First-principles data

GGA-PBEsol run on cubic BaSnO₃ in #221, neutral Ba monovacancy (VBa), 40-atom host supercell, chemical potentials taken from the elemental phases finished: ΔEf = 9.03 eV
r²SCAN run on triclinic ordered Ge₀.₇₅Si₀.₂₅ in #2, neutral Ge monovacancy (VGe) (next to 3 Ge and 1 Si), 32-atom host supercell, Si-rich regime finished: ΔEf = 3.27 eV
GGA-PBE run on Si3Ge2Sn in P3m1, neutral Ge-on-Sn antisite, 24-atom cell, from the pure elements (remark: doubtful: it includes the strain energy of another functional's geometry) finished: ΔEf = -0.57 eV
r²SCAN run on rhombohedral GeSb₂Se₂Te₂ in #166, neutral Se-on-Te antisite (SeTe), 28-atom host supercell, chemical potentials taken from the elemental phases (remark: doubtful: the cells may differ in a second way, such as a distortion that only some of them made, so their differences needn't come from the stated change) finished: ΔEf = -0.06 eV
PBE+D3(BJ) run on BiSbTe3 in Pmc21, neutral Bi vacancy (site 2 of 2), 40-atom cell, from the pure elements finished: ΔEf = 1.86 eV
GGA-PBEsol run on rocksalt AlAs in #225, neutral As monovacancy (VAs), 54-atom host supercell, Al-rich regime finished: ΔEf = 0.69 eV
GGA-PBEsol run on monoclinic ordered TiSi₀.₇₅Ge₀.₂₅ in #10, neutral Si monovacancy (VSi) (site 1 of 3), 32-atom host supercell, chemical potentials taken from the elemental phases finished: ΔEf = 2.38 eV
GGA-PBEsol run on KAlF4 in P4/mbm, neutral Al vacancy, 24-atom cell, from the pure elements finished: ΔEf = 16.39 eV